Ag₃ZnAl₂ (space group Pmmn) was studied in r²SCAN, where its average Bader volume per Ag atom equals 19.1 Å³, its average Bader volume per Zn atom equals 14.7 Å³ and its average Bader volume per Al atom equals 12.2 Å³.